Within DFT (PBEsol), Cu on C's site in C (Fd-3m) (charge -1, 2 unpaired electrons) (remark: rough, as its spin state depends on the k-points) is found to have a distance from Cu to C (the nearest C) of 1.76 Å, a stretching force constant between Cu and C (the nearest C) of 24.5 eV/Å², a distance from Cu to C (the 2nd to 4th nearest C) of 1.78 Å and a stretching force constant between Cu and C (the 2nd to 4th nearest C) of 19.7 eV/Å².